Computed values

At the r²SCAN on HSE06 geometries level, sulfur substituting for nitrogen adjacent to zirconium substituting for aluminum in AlN (charge -1, spin 1/2, about C1 symmetry, nucleus: Al with 4 N at 1.82 to 1.91 Å, 3.12 Å from the atom with the most spin) (remark: the ground state is unsure) shows a ²⁷Al quadrupolar coupling constant of -5.28 MHz and a local spin population from Voronoi analysis of 0.004 electrons.

According to r²SCAN on HSE06 geometries, chlorine substituting for oxygen adjacent to hafnium substituting for aluminum in sapphire (Al$_{2}$O$_{3}$) (charge +1, spin 1/2, about C1 symmetry, nucleus: Al with 6 O at 1.84 to 2.00 Å, 3.48 Å from the atom with the most spin) has a ²⁷Al quadrupolar coupling constant of -4.49 MHz and a local spin population from Voronoi analysis of 0.006 electrons.